LDA predicts that Zn3SiO5 (P4/nmm) (+1% biaxial strain in the (001) plane, other dimensions held) (remark: doubtful) has a hole eff. mass (directional harmonic avg.) of 1.442 m₀.
r²SCAN gives ordered Sc₀.₄In₀.₂Al₀.₄N (I4/mmm, No. 139) (ε = +2% along [001], all other strain components zero) (remark: doubtful) a hole eff. mass (directional harmonic avg.) of 0.460 m₀.
PBEsol gives Cs₆CuAgO₂ (cesium copper silver oxide) (P-6m2, No. 187) (biaxially strained by -0.5% in the (0001) plane) (remark: doubtful) a hole eff. mass (directional harmonic avg.) of 1.315 m₀.
PBE predicts that ordered WS₁.₂₅Se₀.₇₅ (P3m1, No. 156) (biaxially strained by -1% in the (0001) plane) has a hole eff. mass (directional harmonic avg.) of 1.044 m₀.